At the r²SCAN level, VAu3 (P4/mmm) (on the lattice of NbAu3) shows a density of electronic states g(E) within roughly 0.2 eV on either side of the Fermi level of 0.904 states/eV per atom, an average vF of 3.660 10⁵ m/s, a Drude plasma energy ħω_p averaged over directions of 5.156 eV, an in-plane Drude plasma frequency of 5.631 eV, a free-carrier plasma energy in the c direction of 4.039 eV and a ⟨ρλ⟩ (orientational average) of 8.916 10⁻¹⁶ Ω m².